DFT results

GAM gives the (11-20) surface of β-Nb2C (P-31m) (8.1 Å film) a vacuum work function of 3.34 eV.
DFT (PBEsol) predicts that a (112̄0)-oriented surface of Ta₂NbVN₄ (P6̄m2) (7.2-Å-thick slab) has a vacuum work function of 4.25 eV.